First-principles data

crystal	symmetry	functional	density [g/cm3]	energy relative to competing phases [meV/atom]	cohesive energy [eV per atom]	experimental value
ZrPtSn	F-43m	DFT (r2SCAN)	10.37	-266	6.00	-
BiAsO4	C2/c	DFT (r2SCAN)	8.48	143	4.04	BiAsO4 (rooseveltite, monazite type, P21/c): density 6.86 g/cm³